Computed values

crystal  system  functional  remark  result
Ru (0001), bare  reaction HfCl4 → HfCl3* + Cl* at a full inhibitor layer of 1-hexyne (bound by BuCCH → C6H9* + ½ H2; 6.3 per nm²), less one molecule per cell,, 1.57 nm² cell  rev-vdW-DF2//r2SCAN+rVV10  not checked against measurements  reaction energy from the separated reactants to the adsorbed products 1.06 eV
H-transfer step from adsorbed CH2CHCH2 to the Mo(110) surface, CH2CHCH2* → CH2CHCH* + H*  -  optB88-vdW//rev-vdW-DF2  not checked against measurements  reaction energy with each species adsorbed separately -0.37 eV